Within r2SCAN meta-GGA, Pd3Sn2P in Cmc2_1 is found to have a net magnetic moment of 0.00 μB per atom.